Computed values

compound; symmetry; system; experiment; theory; remark; total magnetic moment per atom [μ_B/atom]
perovskite-type SmRh3B; -; -; -; PBEsol+SOC; -; 0.94
BaIrF6; R-3m; -; -; r2SCAN+SOC; -; 0.06
LiFeBr4; I-4; -; -; PBEsol+U; -; 0.83
VFe3; Pm-3m; +0.5% uniaxial strain parallel to [111]; -; r2SCAN-L; doubtful; 1.19
Rh6CuNiAl4; I4/mmm; -2.25% (100) biaxial strain, out-of-plane dimension fixed; -; PBEsol; -; 0.14
Cu3Au-type MnPt3; -; biaxially strained by +1.6% in the (110) plane; unstrained MnPt3 (Cu3Au type, Pm-3m): saturation moment per atom 1.01 μB (0 K, ordered state); WC; -; 1.07
FeAl; Imma; +3% (001) biaxial strain, out-of-plane dimension fixed; -; MS-PBEl; doubtful: it relaxed to a cell whose proportions differ from the given one's by over 8%; 1.03
Rb2VCl3F; Immm; -; -; LDA; not the ground state; 0.43
Ba2RuAlO6; Fm-3m; under +1.5% shear between [110] and [001]; -; r²SCAN; not the ground state; 0.30
TiTe3; P4/mmm; -; -; MS-PBEl; -; 0.50
Ru2FePd5; I4/mmm; -; -; LDA; not the ground state; 0.43
α-Sr2VO4; I4/mmm; -; -; rMS-RPBEl; -; 0.14
Mn2CoAl; F-43m; +3% (110) biaxial strain, out-of-plane dimension fixed; unstrained Mn2CoAl (inverse Heusler, F-43m): saturation moment per atom 0.5 μB; r²SCAN; doubtful: the run may have ended in a false, metastable or unconverged electronic or spin state; 2.00
ordered CoNiGe0.5Si0.5; P4mm; -; -; SOGGA; -; 0.10
MnNi2Ga; P4/mmm; on the lattice of MnIr2Ga; unstrained MnNi2Ga (martensite): saturation moment per atom 1 μB (approximate, read from composition map); r2SCAN+rVV10; -; 1.32
Cu2CoCrO4; C2/m; biaxially strained by -1.2% in the (001) plane; -; PBEsol; -; 0.00